compound, functional, remark, ΔE_el for the reaction [eV], Gibbs free energy of reaction at 200 °C and 1 bar partial pressure of each gas [eV], Gibbs free energy of reaction at 300 °C and 1 bar partial pressure of each gas [eV], Gibbs free energy of reaction at 400 °C and 1 bar partial pressure of each gas [eV]
reaction 2 MoO2Cl2(g) + 8 HCOOH(g) → Mo(s) + MoCl4(g) + 8 CO2(g) + 4 H2(g) + 4 H2O(g), RPBE//rev-vdW-DF2, "this method missed its lab check, putting depositions too far uphill", -0.14, -4.84, -5.65, -6.48